{"formula": "tetragonal KSrP", "sg": "P4/nmm", "xc": "DFT (r2SCAN)", "ε_elec from r2SCAN": 5.02}
{"formula": "tetragonal Ag2MgSnS4", "sg": "I-42m", "xc": "DFT (r2SCAN)", "compression modulus [GPa]": 57}